formula & space group & functional & temperature coefficient of resistance (TCR) at room temperature [% per K] & 77 K resistivity [uOhm cm] & ρ$_{wire}$ (8 nm, 300 K, best of three axes) [uOhm cm] & current-weighted electron mean free path at room temperature [nm] & Drude lifetime τ$_{D}$ at room temperature [fs] & electronic thermal conductivity from the Wiedemann–Franz law at room temperature [W/m·K] \\
\hline
cubic Co3 Ge7 & Im$\bar{3}$m & r²SCAN & 0.37 & 6.7 & 140 & 14 & 35 & 15 \\
Th3P4-type La$_{3}$S$_{4}$ & - & r²SCAN & 0.35 & 67 & 380 & 0.82 & 3.1 & 2.1 \\
YPtP & P-6m2 & r²SCAN & 0.36 & 4.6 & 34 & 7.1 & 9.8 & 26 \\
orthorhombic Ga1 La2 P1 & Cmcm & r²SCAN & 0.35 & 16 & 73 & 4.4 & 11 & 8.3 \\
Nb3Ir & Pm-3n & r²SCAN & 0.37 & 4.3 & 43 & 5.4 & 9.4 & 24 \\
tetragonal La1 Ni1 Si1 & I4$_{1}$md & r²SCAN & 0.36 & 19 & 120 & 2.3 & 5.8 & 6.4 \\
orthorhombic Al6 Pd1 Ru5 & Immm & r²SCAN & 0.38 & 1.5 & 19 & 10 & 15 & 59 \\
hexagonal Ba1 Pt1 & P6$_{3}$/mmc & PBEsol+SOC & 0.34 & 8.8 & 83 & 16 & 31 & 19 \\